{"formula": "alpha-KNO3", "case": "free holes", "xc": "r²SCAN+SOC", "remark": "The holes are so heavy that they may hop rather than move in bands, which the calculation assumes", "Seebeck coefficient at 600 K (doping 1e+18 per cm³) [μV/K]": 825, "Seebeck coefficient at 600 K (doping 1e+19 per cm³) [μV/K]": 627, "Seebeck coefficient at 600 K (doping 1e+20 per cm³) [μV/K]": 428, "Seebeck coefficient at 600 K (doping 1e+21 per cm³) [μV/K]": 229}
{"formula": "hexagonal KCd(CO3)F", "sg": "P-6c2", "case": "free holes", "xc": "r²SCAN+SOC", "remark": "The holes are so heavy that they may hop rather than move in bands, which the calculation assumes", "Seebeck coefficient at 300 K (doping 1e+18 per cm³) [μV/K]": 834, "Seebeck coefficient at 300 K (doping 1e+19 per cm³) [μV/K]": 636, "Seebeck coefficient at 300 K (doping 1e+20 per cm³) [μV/K]": 437, "Seebeck coefficient at 300 K (doping 1e+21 per cm³) [μV/K]": 236}
{"formula": "rhombohedral Ba3LaRhO6", "sg": "R-3c", "case": "absolute temperature 600 K", "xc": "r²SCAN", "frequency below which heat is carried in 100 nm grains (50%) [cm-1]": 66, "frequency below which heat is carried in 100 nm grains (90%) [cm-1]": 206}
{"formula": "rhombohedral Ba6SrZr(BO3)6", "sg": "R-3", "case": "absolute temperature 600 K", "xc": "r²SCAN", "cubic forces at classical thermal displacements percent of harmonic": 20, "four phonon percent of heat carrying phonons scattering": 17, "tunnelling percent of conductivity": 46}
{"formula": "spinel Y2MgS4", "sg": "Fd-3m", "xc": "r²SCAN", "static permittivity": 11.8}
{"formula": "orthorhombic RbOH", "sg": "Cmc21", "xc": "r²SCAN", "remark": "signs depend on the cell's orientation", "piezoelectric stress coefficient (e15) [C/m²]": -0.10, "piezoelectric stress coefficient (e24) [C/m²]": -0.04, "piezoelectric stress coefficient (e31) [C/m²]": 0.05, "piezoelectric stress coefficient (e32) [C/m²]": 0.21, "piezoelectric stress coefficient (e33) [C/m²]": -0.11}
{"formula": "BaSrAgBi", "sg": "F-43m", "xc": "r²SCAN+rVV10 and r²SCAN", "remark": "signs depend on the cell's orientation", "piezoelectric strain coefficient (d14) [pC/N]": 2.7}
{"formula": "GdCrO3", "sg": "Pnma", "xc": "r²SCAN+U", "rms displacement at 298 K (Gd, a) [Å]": 0.062, "rms displacement at 298 K (Gd, b) [Å]": 0.064, "rms displacement at 298 K (Gd, c) [Å]": 0.065, "rms displacement at 298 K (Cr, a) [Å]": 0.053, "rms displacement at 298 K (Cr, b) [Å]": 0.052, "rms displacement at 298 K (Cr, c) [Å]": 0.053}
{"formula": "La3NbO7", "sg": "Pnma", "case": "holes", "xc": "HSE06+SOC", "Seebeck coefficient at 900 K (doping 1e+18 per cm³) [μV/K]": 758, "Seebeck coefficient at 900 K (doping 1e+19 per cm³) [μV/K]": 560, "Seebeck coefficient at 900 K (doping 1e+20 per cm³) [μV/K]": 362, "Seebeck coefficient at 900 K (doping 1e+21 per cm³) [μV/K]": 167}
{"formula": "orthorhombic Cs2Te5", "sg": "Cmcm", "xc": "r²SCAN+SOC", "remark": "The undoped crystal's own electrons and holes change the coefficient by 10 μV/K or more up to 10¹⁸ per cm³ at 600 K and up to 10¹⁹ at 900 K, and the second set's often at heavier doping and lower temperature too. Those values, of which some even have their sign reversed, hang on the gap, and on giving electrons and holes the same relaxation time. r2SCAN usually makes a gap too narrow. HSE06 gives these bands a gap of 0.83 eV", "undoped conductivity over relaxation time (300 K) [×10¹⁸ per Ω m s]": 0.00014, "undoped conductivity over relaxation time (600 K) [×10¹⁸ per Ω m s]": 0.046, "undoped conductivity over relaxation time (900 K) [×10¹⁸ per Ω m s]": 0.43}
{"formula": "hexagonal SmZn5", "sg": "P6/mmm", "xc": "r²SCAN", "superconducting temperature at other mu star without 4f moments (0.10) [K]": 1.0, "superconducting temperature at other mu star without 4f moments (0.16) [K]": 0.25}
{"formula": "monoclinic Tm(SeO3)F", "sg": "P21/c", "case": "absolute temperature 300 K", "xc": "r²SCAN", "lattice thermal conductivity within one 100 nm grain (a) [W/(m K)]": 2.5, "lattice thermal conductivity within one 100 nm grain (b) [W/(m K)]": 2.0, "lattice thermal conductivity within one 100 nm grain (c) [W/(m K)]": 2.0}